Q: What does DFT (PBE) give for B2 CoTi (No. 221)?
A: The volume is 13.3 Å³/atom.

Task: estimate the PET-OMat-S (machine-learned potential) result for Co2Pd2Ni (R3m).
Answer: lowest optical phonon at the zone centre (negative if imaginary) 66.41 cm⁻¹

Task: estimate the DFT (PBEsol) result for ScAl2N3 (No. 156) ((0001)-plane biaxial strain: -1%).
Answer: lattice constant a 3.161 Å, lattice constant c 7.992 Å, density 3.384 g/cm³, mean distance to the nearest neighbour 1.920 Å, shortest distance from N to its first shell of neighbours 1.891 Å and longest distance from N to its first shell of neighbours 2.129 Å

Task: estimate the DFT-LDA result for PbHgSSe (No. 156).
Answer: hole mass (harmonic mean over directions) 0.662 m_e